[LDA] K4HfCS6 (010) (space group Imm2, #44), 5.7-Å-thick slab: E_vac − E_CBM = 2.15 eV
[r2SCAN+D4] AlB2P3 (110) (space group Cmc2_1, #36), 15.5-Å-thick slab: E_vac − E_CBM = 4.05 eV